Q: What does r2SCAN+rVV10 give for cation-deficient wurtzite GaN with 6.25% of cation sites vacant to compensate Zr on 18.8% of cation sites (stress-free, one quasi-random Ga36Zr9N48 cell, uniform polarization reversal through the layered hexagonal structure) (remark: not checked against measurements; includes an atom's hop to another site)?
A: The polarization reversal barrier is 296.2 meV per formula unit, the ΔE between final and initial polarization states, E_final − E_initial, with dopants kept on their original sites is 4.5 meV per formula unit and the c-axis spontaneous polarization, half the polarization change on switching is 122.6 μC cm⁻².

Task: estimate the PBEsol result for Er-doped wurtzite AlN with Er on 4.17% of cation sites (stress-free, one quasi-random Al46Er2N48 cell, lowest unconstrained path found for polarization reversal in 48 formula units) (remark: not checked against measurements).
Answer: polarization reversal barrier 83.0 meV per formula unit

Task: estimate the r2SCAN result for Y-substituted polar orthorhombic Hf0.5Zr0.5O2 with Y on 6.25% of cation sites and 1.56% of the O sites vacant to compensate it ((111) film at 0% biaxial strain, one quasi-random Hf15Zr15Y2O63 cell, uniform polarization reversal with the polar and spacer layers swapping roles) (remark: not checked against measurements).
Answer: polarization reversal barrier 47.4 meV per formula unit, ΔE between final and initial polarization states, E_final − E_initial, with dopants kept on their original sites 15.9 meV per formula unit and c-axis spontaneous polarization, half the polarization change on switching 46.7 μC cm⁻²

Task: estimate the LDA result for Sc-substituted polar orthorhombic Hf0.5Zr0.5O2 with Sc on 6.25% of cation sites and 1.56% of the O sites vacant to compensate it ((111) film at +3% biaxial strain, one quasi-random Hf15Zr15Sc2O63 cell, uniform polarization reversal through the tetragonal structure) (remark: not checked against measurements).
Answer: polarization reversal barrier 20.8 meV per formula unit, ΔE between final and initial polarization states, E_final − E_initial, with dopants kept on their original sites 6.8 meV per formula unit and c-axis spontaneous polarization, half the polarization change on switching 43.6 μC cm⁻²

Q: What does LDA give for polar orthorhombic (Pca21) ZrO2 with Ba on 3.12% of the cation sites and compensating vacancies on 1.56% of the O sites ((001) film at 0% biaxial strain, one quasi-random Zr31BaO63 cell, uniform polarization reversal with the polar and spacer layers swapping roles) (remark: not checked against measurements)?
A: The polarization reversal barrier is 53.2 meV per formula unit, the ΔE between final and initial polarization states, E_final − E_initial, with dopants kept on their original sites is 29.8 meV per formula unit and the c-axis spontaneous polarization, half the polarization change on switching is 51.5 μC cm⁻².

Task: estimate the HSE06 on r2SCAN+rVV10 geometries result for Pca21-phase ZrO2 doped with 6.25% Gd and 3.12% Ce (cation-site basis) and containing 1.56% compensating O vacancies (O-site basis) (stress-free, one quasi-random Zr29Gd2CeO63 cell, uniform polarization reversal through the tetragonal structure) (remark: not checked against measurements).
Answer: polarization reversal barrier 29.8 meV per formula unit

Q: What does r2SCAN+rVV10 give for Sc-doped wurtzite AlN with Sc on 33.3% of cation sites ((0001) film at -2% biaxial strain, one quasi-random Al32Sc16N48 cell, uniform polarization reversal through the layered hexagonal structure) (remark: not checked against measurements)?
A: The polarization reversal barrier is 378.6 meV per formula unit and the ΔE between final and initial polarization states, E_final − E_initial, with dopants kept on their original sites is 1.4 meV per formula unit.

Q: What does LDA give for Mg-substituted polar orthorhombic HfO2 with Mg on 3.12% of cation sites and 1.56% of the O sites vacant to compensate it ((001) film at -2% biaxial strain, one quasi-random Hf31MgO63 cell, uniform polarization reversal through the tetragonal structure) (remark: not checked against measurements)?
A: The polarization reversal barrier is 60.7 meV per formula unit, the ΔE between final and initial polarization states, E_final − E_initial, with dopants kept on their original sites is 11.2 meV per formula unit and the c-axis spontaneous polarization, half the polarization change on switching is 57.8 μC cm⁻².

Task: estimate the r2SCAN result for AlN (wurtzite), Zn content 4.17% and Si content 4.17% of cation sites (stress-free, one quasi-random Al44Zn2Si2N48 cell, uniform polarization reversal through the layered hexagonal structure) (remark: not checked against measurements).
Answer: polarization reversal barrier 261.7 meV per formula unit, ΔE between final and initial polarization states, E_final − E_initial, with dopants kept on their original sites 0.8 meV per formula unit and c-axis spontaneous polarization, half the polarization change on switching 135.6 μC cm⁻²

Task: estimate the r2SCAN+rVV10 result for Ca-substituted polar orthorhombic HfO2 with Ca on 3.12% of cation sites and 1.56% of the O sites vacant to compensate it ((001) film at -3% biaxial strain, one quasi-random Hf31CaO63 cell, uniform polarization reversal through the tetragonal structure) (remark: not checked against measurements).
Answer: polarization reversal barrier 74.5 meV per formula unit, ΔE between final and initial polarization states, E_final − E_initial, with dopants kept on their original sites 24.8 meV per formula unit and c-axis spontaneous polarization, half the polarization change on switching 58.1 μC cm⁻²

Q: What does HSE06 on r2SCAN+rVV10 geometries give for Y-doped wurtzite AlN with Y on 16.7% of cation sites (stress-free, one quasi-random Al40Y8N48 cell, lowest unconstrained path found for polarization reversal in 48 formula units) (remark: not checked against measurements)?
A: The polarization reversal barrier is 59.2 meV per formula unit.

Task: estimate the r2SCAN+rVV10 result for Ga-doped wurtzite Al0.67Sc0.33N with Ga on 8.33% of cation sites ((0001) film at -2% biaxial strain, one quasi-random Al28Sc16Ga4N48 cell, lowest unconstrained path found for polarization reversal in 48 formula units) (remark: not checked against measurements).
Answer: polarization reversal barrier 75.7 meV per formula unit

Q: What does r2SCAN+rVV10 give for In-substituted polar orthorhombic ZrO2 with In on 12.5% of cation sites and 3.12% of the O sites vacant to compensate it (stress-free, one quasi-random Zr28In4O62 cell, uniform polarization reversal with oxygen crossing the cation planes, through Pbcm) (remark: not checked against measurements)?
A: The polarization reversal barrier is 132.0 meV per formula unit, the ΔE between final and initial polarization states, E_final − E_initial, with dopants kept on their original sites is 6.4 meV per formula unit and the c-axis spontaneous polarization, half the polarization change on switching is 68.8 μC cm⁻².

Task: estimate the r2SCAN result for wurtzite GaN with Sc on 29.2% of the cation sites (stress-free, one quasi-random Ga34Sc14N48 cell, lowest unconstrained path found for polarization reversal in 48 formula units) (remark: not checked against measurements).
Answer: polarization reversal barrier 83.6 meV per formula unit

Q: What does PBEsol give for polar orthorhombic (Pca21) Hf0.5Zr0.5O2 with Ge on 6.25% of the cation sites ((111) film at -1% biaxial strain, one quasi-random Hf15Zr15Ge2O64 cell, uniform polarization reversal with the polar and spacer layers swapping roles) (remark: not checked against measurements)?
A: The polarization reversal barrier is 30.3 meV per formula unit, the ΔE between final and initial polarization states, E_final − E_initial, with dopants kept on their original sites is -0.3 meV per formula unit and the c-axis spontaneous polarization, half the polarization change on switching is 47.9 μC cm⁻².

Task: estimate the HSE06 on r2SCAN+rVV10 geometries result for polar orthorhombic (Pca21) Hf0.5Zr0.5O2 with Si on 3.12% of the cation sites and uncompensated vacancies on 1.56% of the O sites (stress-free, one quasi-random Zr16Hf15SiO63 cell, lowest unconstrained path found for polarization reversal in 32 formula units) (remark: not checked against measurements; the saddle is unconfirmed; a path that begins at a vacancy wasn't tried).
Answer: polarization reversal barrier 53.9 meV per formula unit

Task: estimate the r2SCAN+rVV10 result for La-substituted polar orthorhombic Hf0.5Zr0.5O2 with La on 6.25% of cation sites and 1.56% of the O sites vacant to compensate it ((001) film at +2% biaxial strain, one quasi-random Hf15Zr15La2O63 cell, lowest unconstrained path found for polarization reversal in 32 formula units) (remark: not checked against measurements).
Answer: polarization reversal barrier 38.8 meV per formula unit

Q: What does r2SCAN+rVV10 give for Sr-substituted polar orthorhombic HfO2 with Sr on 3.12% of cation sites and 1.56% of the O sites vacant to compensate it ((111) film at +3% biaxial strain, one quasi-random Hf31SrO63 cell, uniform polarization reversal with oxygen crossing the cation planes, through Pbcm) (remark: not checked against measurements)?
A: The polarization reversal barrier is 173.1 meV per formula unit, the ΔE between final and initial polarization states, E_final − E_initial, with dopants kept on their original sites is -2.4 meV per formula unit, the c-axis spontaneous polarization, half the polarization change on switching is 74.0 μC cm⁻² and the OOP spontaneous polarization is 41.6 μC cm⁻².

Task: estimate the PBEsol result for polar orthorhombic (Pca21) ZrO2 with Si on 6.25% of the cation sites ((001) film at -1% biaxial strain, one quasi-random Zr30Si2O64 cell, uniform polarization reversal with oxygen crossing the cation planes, through Pbcm) (remark: not checked against measurements).
Answer: polarization reversal barrier 164.4 meV per formula unit, ΔE between final and initial polarization states, E_final − E_initial, with dopants kept on their original sites -2.4 meV per formula unit and c-axis spontaneous polarization, half the polarization change on switching 79.1 μC cm⁻²

Q: What does HSE06 on r2SCAN+rVV10 geometries give for Mg-doped wurtzite ZnO with Mg on 75% of cation sites (stress-free, one quasi-random Mg36Zn12O48 cell, uniform polarization reversal through the layered hexagonal structure) (remark: not checked against measurements; the path passes a structure below both polar states)?
A: The polarization reversal barrier is 19.9 meV per formula unit.

Task: estimate the r2SCAN+rVV10 result for polar orthorhombic (Pca21) HfO2 with Sc on 3.12% of the cation sites and Nb on 3.12% of the cation sites (stress-free, one quasi-random Hf30ScNbO64 cell, lowest unconstrained path found for polarization reversal in 32 formula units) (remark: not checked against measurements).
Answer: polarization reversal barrier 57.6 meV per formula unit

Q: What does r2SCAN give for polar orthorhombic (Pca21) ZrO2 with La on 6.25% of the cation sites and compensating vacancies on 1.56% of the O sites, with the dopants filling adjacent cation planes in turn, normal to the polar phase's b axis (stress-free, Zr30La2O63 cell, uniform polarization reversal with oxygen crossing the cation planes, through Pbcm) (remark: not checked against measurements)?
A: The polarization reversal barrier is 143.1 meV per formula unit, the ΔE between final and initial polarization states, E_final − E_initial, with dopants kept on their original sites is -0.1 meV per formula unit and the c-axis spontaneous polarization, half the polarization change on switching is 67.4 μC cm⁻².

Task: estimate the PBEsol result for Sr-substituted polar orthorhombic ZrO2 with Sr on 3.12% of cation sites and 1.56% of the O sites vacant to compensate it ((001) film at +2% biaxial strain, one quasi-random Zr31SrO63 cell, uniform polarization reversal with the polar and spacer layers swapping roles) (remark: not checked against measurements).
Answer: polarization reversal barrier 18.2 meV per formula unit, ΔE between final and initial polarization states, E_final − E_initial, with dopants kept on their original sites 13.4 meV per formula unit and c-axis spontaneous polarization, half the polarization change on switching 42.0 μC cm⁻²

Task: estimate the r2SCAN+rVV10 result for polar orthorhombic (Pca21) Hf0.75Zr0.25O2 with uncompensated vacancies on 1.56% of the O sites (stress-free, one quasi-random Hf24Zr8O63 cell, uniform polarization reversal with oxygen crossing the cation planes, through Pbcm) (remark: not checked against measurements).
Answer: polarization reversal barrier 149.4 meV per formula unit, ΔE between final and initial polarization states, E_final − E_initial, with dopants kept on their original sites 1.9 meV per formula unit and c-axis spontaneous polarization, half the polarization change on switching 66.9 μC cm⁻²